First-principles data

Formula; Space group; System; Functional; Result
C₂VW; P31m; in the WTiC₂ lattice; DFT (r2SCAN); phonon-limited resistivity at 300 K 66.4 μΩ cm
3R-molybdenum diselenide; -; +2.4% isotropic strain within the (0001) plane; CHGNet 0.3.0+D3(BJ) (machine-learned potential); "energy relative to the unstrained cell 12.83 meV/atom; mean in-plane stress, positive in tension 4.066 GPa"
GeN₂Na₂; I4/mmm; -0.75% isotropic strain within the (100) plane; SOGGA; volume 15.9 Å³ per atom
Mg₂S₃TeZn₂; R3m; +1.5% biaxial (0001) strain at constant perpendicular cell length; M05; calculated band gap 2.19 eV